First-principles data

Task: estimate the DFT (PBEsol) result for the (110) surface of Cd2Mn3O8 (space group C2/m) (10.0 Å film) (remark: not the ground state).
Answer: electron affinity (EA) 4.85 eV

Q: What does HISS give for the (100) surface of Mg2V3O8 (space group C2/m) (9.8 Å film) (remark: doubtful: this k-mesh is coarse for a metal)?
A: The electron affinity (EA) is 2.33 eV.

Task: estimate the DFT (PBEsol) result for a (11$\bar{2}$0) slab of mercury tin sulfide (HgSnS) (space group P3m1, #156) (5.9 Å thick film).
Answer: electron affinity (EA) 3.74 eV

Q: What does MS-PBEl give for a 2D slab of Sb$_{2}$Te$_{5}$ (space group C2/m, #12) (layer count 1)?
A: The electron affinity (EA) is 4.24 eV.

Q: What does r2SCAN meta-GGA give for the (010) surface of Cu2ZnSiSSe3 (space group Cm) (3.8 Å film)?
A: The electron affinity (EA) is 3.55 eV.

Q: What does DFT (PBEsol) give for a (1 0 0) slab of scandium hafnium tantalum oxide (ScHfTaO$_{6}$) (space group P4$_{2}$nm, #102) (9.6 Å thick film)?
A: The electron affinity (EA) is 4.15 eV.

Task: estimate the rev-vdW-DF2 result for Sn$_{2}$GeSi (1 1 0) (space group I$\bar{4}$2d, #122) (6.4-Å-thick slab passivated with hydrogen).
Answer: electron affinity (EA) 3.58 eV

Task: estimate the DFT (PBEsol) result for the (100) surface of CdHg4Se2Te3 (space group I-4m2) (4.5 Å film).
Answer: electron affinity (EA) 4.06 eV